## wurtzite aluminum nitride, defect pair of beryllium at the aluminum position and beryllium at the aluminum position, q = -1, S = 1/2, approximate Cs symmetry
DFT-HSE06 results
sum of Al atomic spin populations: 0.01 electrons
sum of Be atomic spin populations: 0.01 electrons
sum of N atomic spin populations: 0.98 electrons

## α-Al2O3 (R-3c), Ir on Al's site, charge -3, spin 1/2, about C1 symmetry
DD-PBE0 on HSE06 geometries results
remark: this charge is never the stable one
sum of Al atomic spin populations: 0.05 electrons
sum of Ir atomic spin populations: 0.70 electrons
sum of O atomic spin populations: 0.24 electrons

## HZO (HfZrO4) (Pc), defect pair of aluminum at the hafnium position and tungsten at the hafnium position, polar orthorhombic polymorph, (001) planes occupied alternately by hafnium and zirconium, defect with net charge 0, electron spin 1/2 and symmetry close to C1
DFT-HSE06 results
sum of Al atomic spin populations: 0.00 electrons
sum of Hf atomic spin populations: 0.01 electrons
sum of O atomic spin populations: 0.21 electrons
sum of W atomic spin populations: 0.76 electrons
sum of Zr atomic spin populations: 0.03 electrons

## hafnon (hafnium silicate), defect pair of aluminum at the silicon position and a hydrogen interstitial defect, charge state -1, total spin 1/2, approximate point group C1
PBEsol on HSE06 geometries results
remark: this charge is never the stable one
sum of Al atomic spin populations: 0.01 electrons
sum of H atomic spin populations: 0.55 electrons
sum of Hf atomic spin populations: 0.03 electrons
sum of O atomic spin populations: 0.41 electrons
sum of Si atomic spin populations: 0.01 electrons